B2NP [I-42d] by HSE => calculated VBM–CBM gap 3.43 eV
TiMoGe2Si2 [Amm2] by CHGNet 0.3.0 (machine-learned potential) => atomic volume 14.9 Å^3/atom
CsKH2S2 [Pm], +1% (100) biaxial strain by evGW@r2SCAN => calculated smallest direct gap 6.367 eV
CdAlBiS [R3m] by MACE-MPA-0+D3(BJ) (machine-learned potential) (remark: without LO-TO splitting) => highest phonon wavenumber at q = 0 (without LO–TO splitting) 399 cm^-1
CTiV [P-3m1], SL with (m, n) = (4, 4) by GGA-PBEsol => density 5.260 g cm⁻³, average distance from each atom to its closest neighbor 2.044 Å, cell parameter a 2.936 Å, lattice constant c 18.75 Å, average nearest-neighbor distance around V (CN = 3) 2.019 Å, average nearest-neighbor distance around Ti (CN = 3) 2.083 Å
In3BSbPAs2 [Cm] by GGA-PBEsol => near-Fermi-level density of states (DOS, window half-width ≈ 0.2 eV) 0.115 states/eV per atom, arithmetic mean of the Voigt and Reuss shear moduli 23.83 GPa, E_Hill 63.03 GPa, VRH Poisson's ratio 0.323, empirically estimated Vickers hardness 3.598 GPa, aggregate compressional wave velocity V_P 4.052 km/s
In4BiP3 [P-43m] by PET-OMAD-S (machine-learned potential) => K_0 54 GPa
Sc2ZrIn [P4/mmm] by GGA-PBEsol => formation energy -0.28 eV/atom
SnPb3S3Se [Cm] by GGA-PBEsol => density 7.370 g cm⁻³, average distance from each atom to its closest neighbor 2.916 Å, cell parameter a 13.86 Å, lattice parameter b 4.178 Å, lattice constant c 7.237 Å, ∠(a, c) of the conventional cell 100.0 deg
SbAsP6 [R3] by GGA-PBEsol => atomic volume 20.6 Å^3/atom
Cd2SnO4 [Pbam], +2.4% biaxial strain in the (100) plane by HSE => distance from Cd to its farthest first-shell neighbor 2.562 Å, lattice strain Δd/d_0 of the (100) planes -1.865 %
Ga5N2AsSb2 [R3m] by vdW-DF (remark: doubtful: it includes the strain energy of another functional's geometry) => formation energy 0.10 eV/atom
hexagonal close-packed Al by GGA-PBEsol => near-Fermi-level density of states (DOS, window half-width ≈ 0.2 eV) 0.411 states/eV per atom, mean Fermi velocity ⟨v_F⟩ 15.07 10⁵ m/s
HgZn5S3Se3 [P3m1] by evGW0@r2SCAN => calculated smallest direct gap 1.964 eV
Y3RhAl3Sn2 [P-62m] by GGA-PBEsol => formation energy -0.81 eV/atom
LuScAu2O6 [P2/m], +4.5% (100) biaxial strain by PET-MAD-S 1.6 (machine-learned potential) => wavenumber of the lowest-lying optical phonon at the Brillouin zone centre (negative if imaginary) 38.79 cm^-1
MgCdSTe [P3m1], uniaxial strain ε = +1% along [0001] by HSEsol => calculated VBM–CBM gap 1.43 eV
Y3LuB4 [Cm], +1.6% biaxial strain in the (001) plane by MACE-MPA-0 (machine-learned potential) => wavenumber of the lowest-lying optical phonon at the Brillouin zone centre (negative if imaginary) 79.41 cm^-1
Ba3Zn3AsP2H3 [R3] by r²SCAN => wavenumber of the lowest-lying optical phonon at the Brillouin zone centre (negative if imaginary) 72.20 cm^-1, relative permittivity ε_r (electronic contribution, averaged over directions) 8.944, n_∞ (orientational average) 2.991
SnPtS2Se2 [C2] by TM (remark: doubtful: it includes the strain energy of another functional's geometry) => formation energy -0.16 eV/atom
NaZn2GaO4 [I-42m], -1% biaxial strain in the (110) plane by HSE => calculated smallest direct gap 3.362 eV
Na2LiSb [P63/mmc] by HSE => calculated VBM–CBM gap 1.29 eV
inverse perovskite Ti3InN by vdW-DF3-opt1 (remark: without LO-TO splitting) => highest phonon wavenumber at q = 0 (without LO–TO splitting) 603 cm^-1
CaMn2P2 [P-3m1], uniaxial strain ε = -0.75% along [0001] by TPSS (remark: doubtful) => E(ε) − E(0) 0.489 meV atom⁻¹, stress along the uniaxial loading direction (positive for tension) -1.124 GPa
YScAl2N4 [C2/m], +2.4% (010) biaxial strain by GGA-PBEsol => calculated smallest direct gap 1.353 eV
Mo2Ag2Cu [I4mm], at 8 GPa by GGA-PBEsol (remark: without LO-TO splitting) => highest phonon wavenumber at q = 0 (without LO–TO splitting) 250 cm^-1
Hg3SnSeTe3 [P4/mmm] by DFT-LDA => calculated VBM–CBM gap 0.00 eV
SrCaAu2Zn [Imm2], uniaxial strain ε = +1% along [001] by r2SCAN+SOC => calculated VBM–CBM gap 0.00 eV
Mg2NiAg3 [R-3m], cell parameters taken from Mg2NiCu3 by GGA-PBEsol => wavenumber of the lowest-lying optical phonon at the Brillouin zone centre (negative if imaginary) -100.3 cm^-1
NaAgPbCdCl6 [R3] by r2SCAN+D3(BJ) (remark: doubtful: it includes the strain energy of another functional's geometry) => formation energy -1.38 eV/atom
Sr2BiBr2 [I4/mmm] by HSE => atomic volume 36.6 Å^3/atom
LuAlBr6 [C2] by rVV10 => K_0 17 GPa